DFT results

α-cristobalite SiO<sub>2</sub>(101) surface with 4.9 single silanols/nm², etch step (*O)3SiF + HCl(g) + NH3(g) → (*O)2SiClF + *OH + NH3(g) (HCl breaking the Si-O back bond, with NH3 as the proton's relay), 1.63 nm² cell by HSE06-D3(BJ)//r²SCAN+rVV10 with a ωB97M-V cluster correction (remark: not checked against measurements; the product is barely a minimum) -> energy of the adsorbed products relative to the separated reactants 0.21 eV
a-Ga-Zn-O (cation ratio Ga:Zn = 5:1), Ga atom (bonded to 4 O; 3.85 Å from the defect) at interstitial H (charge -1; as H on metal; nearest metals Ga at 1.6 Å, Ga at 2.3 Å, Ga at 2.8 Å, Ga at 2.9 Å and Zn at 3.0 Å) by DFT (r2SCAN) (remark: not checked against measurements; a learned potential made the glass; usually not the lowest form at this charge; without the cell's charged background, about 0.2 eV higher per unit of positive charge; with the core hole its sign may differ) -> initial-state gallium 1s core-electron binding energy minus its mean value in the film without defects 0.13 eV, initial-state Ga 1s core-level shift (CLS) from the same atom's binding energy in the pristine structure -0.06 eV